1. Cu$_5$Ge (#12), (100) facet, d$_{slab}$ = 15.3 Å: r²SCAN mean distance to the nearest neighbour 2.471 Å, distance between the film's outermost nuclei 13.71 Å, shortest distance between two atoms 2.425 Å
2. TaFeB$_4$ (#191): GGA-PBEsol formation energy -0.48 eV/atom
3. BaPd5 (P6/mmm): HSE density of states within about 0.4 eV of the Fermi level 0.629 states/eV per atom
4. ordered PbS$_{0.6}$Te$_{0.4}$ (#166), (010) facet, d$_{slab}$ = 8.7 Å: HISS computed smallest direct gap 1.912 eV
5. CoPtCu (I4mm), (100) surface, 10.6 Å film: EAM (force field) surface energy 2.49 J/m2
6. Ta$_2$Ru (#164), point defect Au$_{Ru}$, 1 out of 12: PET-OMat-S (machine-learned potential) substitution energy 1.50 eV
7. Ta$_2$Mo$_9$ (#2), point defect Nb$_{Ta}$, 1 out of 6: BEEF-vdW density of states within about 0.4 eV of the Fermi level 0.531 states/eV per atom
8. delta′-dititanium nitride, (101) facet, d$_{slab}$ = 14.9 Å: GGA-PBEsol work function 2.86 eV
9. Mg2RhAu4 (I4/mmm), neutral Au-on-Mg antisite, 28-atom cell, from the pure elements: GGA-PBEsol formation energy 1.72 eV
10. GdNbO4 (C2/c), P substituting for O (3-fold site), 1 in 16: PBEsol+U largest spin moment on one atom 6.885 μB
11. Cu4SiGe (Imma): r²SCAN mean distance from Si to its 9 nearest neighbours 2.516 Å
12. InAl$_2$NAs$_2$, (11-20) slab, slab thickness of about 8 Å, indexed in the ordered cell, As atoms nearest the surface replaced with Sb: HISS ionization potential 5.83 eV
13. Pd$_3$Au$_4$Cu (#12), (010) facet, d$_{slab}$ = 4.0 Å: GGA-PBEsol work function 5.45 eV
14. Cu$_6$BiO$_8$ (#225), neutral point defect V$_{O}$, 30-atom host supercell, chemical potentials taken from the elemental phases: SevenNet-0 (machine-learned potential) formation energy 1.95 eV
15. Ru3PtNi2 (Pmma), (100) surface, 5.6 Å film: SOGGA (remark: doubtful: it includes the strain energy of another functional's geometry) surface energy 2.96 J/m2
16. Mg$_2$Cd$_4$Se$_3$S$_2$Te (#8): HSE mean distance from Se to its 4 nearest neighbours 2.644 Å, mean distance from S to its 4 nearest neighbours 2.543 Å
17. Co2Pd3Ni3 (Cm), Pt substituting for Pd (next to 2 Co, 5 Ni and 5 Pd), 1 in 9: r²SCAN substitution energy -0.31 eV
18. Y2RuNi (P4/mmm): AM05 density of states within about 0.4 eV of the Fermi level 0.495 states/eV per atom
19. Sc$_4$BiSbS$_2$ (#15): PET-OMAD-S (machine-learned potential) transverse speed of sound in a polycrystal 2.793 km/s, elastic Debye temperature 332.4 K
20. Sc$_2$Fe$_3$Al (#194), point defect Ta$_{Sc}$, 1 out of 12: DFT-LDA density of states within about 0.4 eV of the Fermi level 1.020 states/eV per atom, spin polarisation near the Fermi level -12.22 %, net spin moment of the cell 20.62 μB, largest spin moment on one atom 1.463 μB
21. SrCo2Sb2 (I4/mmm), (101) surface, 4.0 Å film: HSE (remark: doubtful: it includes the strain energy of another functional's geometry) surface energy 0.45 J/m2
22. Zr$_2$CrN$_3$ (#71), (010) facet, d$_{slab}$ = 4.5 Å: HISS work function 2.26 eV
23. ordered ZnSe$_{0.5}$Te$_{0.5}$ (#115), point defect Sb$_{Se}$, 1 out of 8: GGA-PBEsol computed widest gap near the Fermi level 0.703 eV, computed gap between filled and empty levels 0.000 eV [expt.: undoped ZnSe0.5Te0.5 (alloy, F-43m): band gap 2.3 eV]
24. SrAu$_4$ZnIn (#119), (100) facet, d$_{slab}$ = 3.5 Å: DFT-LDA (remark: doubtful) work function 5.00 eV